Simulation summary

Compound & System & Functional & Remark & Infrared intensity (per cell, field normal to the surface) [km/mol] \\
\hline
hydroxylated α-Al₂O₃(0001) with a bridging OH density of 15.3 nm⁻² & band of the O-H stretch of hydrogen-bonded OH bonded to two Al (3 modes per cell) at the reacting site after the step O-H* + SiCl4 → O-SiCl3* + HCl, 1.4 nm² cell & DFT (PBEsol) & not checked against measurements; the product may have lower forms & 350 \\
bare Mo(110) & band of the antisymmetric Mo-C stretch of C bonded to Co, three Mo and O (mixed with the Co-C stretch of C bonded to Co, three Mo and O; the lower in wavenumber of 2 such; one mode per cell) at the reacting site after the step CoCp(CO)2 → Co(C5H5)(CO)* + CO*, 1.1 nm² cell & rev-vdW-DF2 & not checked against measurements; the product may have lower forms & 0.1 \\